First-principles data

According to PET-OMAD-S (machine-learned potential), a two-dimensional structure of SnZrNbSe₆ has an average in-plane Young's modulus of the sheet of 46.44 N/m.
According to PBEsol, a two-dimensional structure of copper(I) bromide has an average in-plane Young's modulus of the sheet of 26.42 N/m.
According to r2SCAN, a sheet of ZnGa2S4 has an average in-plane Young's modulus of the sheet of 127.2 N/m.
At the PET-OMAD-S (machine-learned potential) level, a two-dimensional structure of NbSSe shows an average in-plane Young's modulus of the sheet of 61.80 N/m.
At the PBEsol level, a sheet of SnSe shows an average in-plane Young's modulus of the sheet of 53.34 N/m.
According to PET-OMat-S (machine-learned potential), a two-dimensional structure of bismuth sulfide has an average in-plane Young's modulus of the sheet of 59.80 N/m.
According to SevenNet-l3i5 (machine-learned potential), a two-dimensional structure of SbTaC₂ has an average in-plane Young's modulus of the sheet of 107.0 N/m.
At the MACE-MPA-0 (machine-learned potential) level, a two-dimensional structure of ruthenium dioxide shows an average in-plane Young's modulus of the sheet of 13.45 N/m.